Calculated properties

r2SCAN shifted to the HSE06 gap predicts that rhombohedral Fr₂O₁₂Te₃Zr [No. 166] has a threshold energy for direct absorption of 1 per micrometer of 4.11 eV, a calculated onset–gap separation (E_onset − E_gap) of 0.66 eV, a threshold energy for direct absorption of 10 per micrometer of 4.57 eV, a 589 nm absorption coefficient due to k-conserving transitions of 0.00 per μm and a limiting efficiency of a 0.5-micrometre-thick solar cell based on the direct absorption spectrum of 0.0 %. r2SCAN shifted to the HSE06 gap predicts that CaAl2SiO6 [P1] has a threshold energy for direct absorption of 1 per micrometer of 6.94 eV, a calculated onset–gap separation (E_onset − E_gap) of 0.32 eV, a threshold energy for direct absorption of 10 per micrometer of 7.91 eV, a 589 nm absorption coefficient due to k-conserving transitions of 0.00 per μm and a limiting efficiency of a 0.5-micrometre-thick solar cell based on the direct absorption spectrum of 0.0 %. r2SCAN shifted to the HSE06 gap gives PuOF2 [C2/c] a threshold energy for direct absorption of 1 per micrometer of 2.80 eV, a calculated onset–gap separation (E_onset − E_gap) of 0.02 eV, a threshold energy for direct absorption of 10 per micrometer of 3.11 eV, a 589 nm absorption coefficient due to k-conserving transitions of 0.00 per μm and a limiting efficiency of a 0.5-micrometre-thick solar cell based on the direct absorption spectrum of 6.9 %. r2SCAN shifted to the HSE06 gap + spin-orbit coupling gives monoclinic Cs₂H₂Po [No. 15] a threshold energy for direct absorption of 1 per micrometer of 2.97 eV, a calculated onset–gap separation (E_onset − E_gap) of 0.27 eV, a threshold energy for direct absorption of 10 per micrometer of 3.15 eV, a 589 nm absorption coefficient due to k-conserving transitions of 0.00 per μm and a limiting efficiency of a 0.5-micrometre-thick solar cell based on the direct absorption spectrum of 4.4 %. r2SCAN+rVV10 shifted to the HSE06 gap gives C8H16N6NiO4 [P21/c] a threshold energy for direct absorption of 1 per micrometer of 5.14 eV, a calculated onset–gap separation (E_onset − E_gap) of 0.56 eV, a threshold energy for direct absorption of 10 per micrometer of 6.05 eV, a 589 nm absorption coefficient due to k-conserving transitions of 0.00 per μm and a limiting efficiency of a 0.5-micrometre-thick solar cell based on the direct absorption spectrum of 0.0 %. r2SCAN shifted to the HSE06 gap predicts that triclinic FNbO₂ [No. 2] has a threshold energy for direct absorption of 1 per micrometer of 4.00 eV, a calculated onset–gap separation (E_onset − E_gap) of 1.16 eV, a threshold energy for direct absorption of 10 per micrometer of 4.25 eV, a 589 nm absorption coefficient due to k-conserving transitions of 0.00 per μm and a limiting efficiency of a 0.5-micrometre-thick solar cell based on the direct absorption spectrum of 0.4 %. r2SCAN shifted to the HSE06 gap gives α-AlBaCaF₇ a threshold energy for direct absorption of 1 per micrometer of 9.83 eV, a calculated onset–gap separation (E_onset − E_gap) of 0.33 eV, a threshold energy for direct absorption of 10 per micrometer of 10.75 eV, a 589 nm absorption coefficient due to k-conserving transitions of 0.00 per μm and a limiting efficiency of a 0.5-micrometre-thick solar cell based on the direct absorption spectrum of 0.0 %. r2SCAN shifted to the HSE06 gap predicts that AgAl(SO4)2 [C2/m] has a threshold energy for direct absorption of 1 per micrometer of 6.84 eV, a calculated onset–gap separation (E_onset − E_gap) of 1.26 eV, a threshold energy for direct absorption of 10 per micrometer of 8.49 eV, a 589 nm absorption coefficient due to k-conserving transitions of 0.00 per μm and a limiting efficiency of a 0.5-micrometre-thick solar cell based on the direct absorption spectrum of 0.0 %. r2SCAN shifted to the HSE06 gap gives monoclinic Bi₃HfNbO₉ [No. 4] a threshold energy for direct absorption of 1 per micrometer of 4.33 eV, a calculated onset–gap separation (E_onset − E_gap) of 0.20 eV, a threshold energy for direct absorption of 10 per micrometer of 4.82 eV, a 589 nm absorption coefficient due to k-conserving transitions of 0.00 per μm and a limiting efficiency of a 0.5-micrometre-thick solar cell based on the direct absorption spectrum of 0.0 %. r2SCAN+rVV10 shifted to the HSE06 gap predicts that orthorhombic AgBr₅CaCs₂ [No. 36] has a threshold energy for direct absorption of 1 per micrometer of 4.25 eV, a calculated onset–gap separation (E_onset − E_gap) of 0.07 eV, a threshold energy for direct absorption of 10 per micrometer of 6.19 eV, a 589 nm absorption coefficient due to k-conserving transitions of 0.00 per μm and a limiting efficiency of a 0.5-micrometre-thick solar cell based on the direct absorption spectrum of 0.0 %. r2SCAN shifted to the HSE06 gap predicts that monoclinic F₅InKLi [No. 15] has a threshold energy for direct absorption of 1 per micrometer of 7.73 eV, a calculated onset–gap separation (E_onset − E_gap) of 0.29 eV, a threshold energy for direct absorption of 10 per micrometer of 8.15 eV, a 589 nm absorption coefficient due to k-conserving transitions of 0.00 per μm and a limiting efficiency of a 0.5-micrometre-thick solar cell based on the direct absorption spectrum of 0.0 %. r2SCAN shifted to the HSE06 gap predicts that monoclinic IO₇Sr₃ [No. 8] has a threshold energy for direct absorption of 1 per micrometer of 2.95 eV, a calculated onset–gap separation (E_onset − E_gap) of 0.06 eV, a threshold energy for direct absorption of 10 per micrometer of 3.73 eV, a 589 nm absorption coefficient due to k-conserving transitions of 0.00 per μm and a limiting efficiency of a 0.5-micrometre-thick solar cell based on the direct absorption spectrum of 4.5 %.